## Sc-doped polar orthorhombic Hf0.5Zr0.5O2 (Pca2₁) with Sc on 6.25% of cation sites and charge-compensating vacancies on 1.56% of O sites, single-domain (111) epitaxial film at +2% in-plane biaxial strain, single Hf15Zr15Sc2O63 SQS, 1 ∥ long axis, 3 ∥ polarization defined relative to the fluorite phase
GGA-PBEsol results
remark: not checked against measurements
d33,f (clamped film, out-of-plane): 0.53 pm/V

## gas-phase dissociative ionization e⁻ + GaMe2(SMe) → GaMe(SMe)⁺ + CH3 + 2 e⁻
CCSD(T)//ωB97X-D3(BJ) results
remark: not checked against measurements
0 K thermochemical threshold energy: 9.64 eV

## amorphous In-Ga-Zn-O (In:Ga:Zn = 3:1:2), O atom (bonded to 3 In and 1 Zn; 3.29 Å from the defect) at interstitial H (charge +1; as a hydroxyl; nearest metals Zn at 2.4 Å, In at 2.7 Å, In at 2.7 Å, In at 2.7 Å and Ga at 3.4 Å)
r²SCAN results
remark: not checked against measurements; a learned potential made the glass; without the cell's charged background, about 0.2 eV higher per unit of positive charge; with the core hole its sign may differ
initial-state ΔBE(O 1s) vs. the O mean in the defect-free film: 0.36 eV
ΔE_B(O 1s, initial state) with respect to the same site in the defect-free cell: 0.24 eV

## La⁺ + O + 2e⁻ channel of gas-phase LaO electron ionization
r2SCAN-D4//ωB97X-D3(BJ) results
remark: not checked against measurements; an atom's spin-orbit lowering may be too small
0 K thermochemical threshold energy: 13.30 eV

## interstitial H in amorphous In-Ga oxide (In:Ga = 2:1)
HISS + transition-state theory with r2SCAN prefactors results
remark: a learned potential made the glass; the activation energy is too high, to judge by measurements
standard deviation over samples of E_a for defect diffusion, charge state +1, T from 100 to 400 °C: 0.18 eV

## unpassivated NiO(100) surface, reaction Ni* + TaCl5(g) → [1 Ta in Ni's place, with 3 Cl adsorbed]* + NiCl2(g) at a top Ni atom (originally bonded to 5 O), 1.38 nm² supercell
RPBE//r2SCAN+rVV10 results
remark: not checked against measurements
ΔE_rxn of the conversion: -1.68 eV

## helium–bismuth neutral-atom pair in isolation, lowest-energy state found, with respect to the isolated atoms
scalar-relativistic CCSD(T) results
remark: not checked against measurements
interatomic potential at 0.1 Å: 10044.0 eV
interatomic potential at 0.125 Å: 6829.3 eV
interatomic potential at 0.15 Å: 4852.1 eV
interatomic potential at 0.2 Å: 2708.2 eV
interatomic potential at 0.25 Å: 1685.6 eV
interatomic potential at 0.3 Å: 1124.8 eV

## amorphous TiO2 with 4.1 OH per nm², reaction MoOCl4 → MoOCl3* + Cl*, 1.46 nm² cell
HSE06-D3(BJ)//r2SCAN+rVV10 results
remark: not checked against measurements; one patch of a glass that a learned potential made
ΔE, separated reactants → adsorbed products: -1.74 eV